DFT results

PBEsol run on α-cristobalite SiO2(101) with 4.9 single silanols per nm², band of the O-H stretch of hydrogen-bonded OH bonded to Si (one mode per cell) at the reacting site after the step Hf-O-H* + SiH3(NiPr2) → Hf-O-SiH3* + HNiPr2 (earlier: HfCl4 binds at O-H and loses Cl as HCl, then H2O replaces the grafted group's Cl with OH, releasing HCl (three times)), 1.6 nm² cell (remark: such values missed their lab check in r2SCAN+rVV10; the product may have lower forms) finished: ν̃_harm = 3141 1/cm
r²SCAN+rVV10 run on Si(001)-(2×1) surface terminated with hydrogen except at the reaction site, band of the symmetric Ge-H stretch of GeH3 bonded to Ge (one mode per cell) at the reacting site before the step GeH3* → GeH* + H2(g) (at the two atoms of one dimer (Ge-GeH3 and Ge-H)), 2.4 nm² cell finished: ν̃_harm = 2125 1/cm, anharmonic frequency (Morse estimate) = 2048 1/cm, harmonic frequency of the deuterated isotopologue (D replacing H) = 1506 1/cm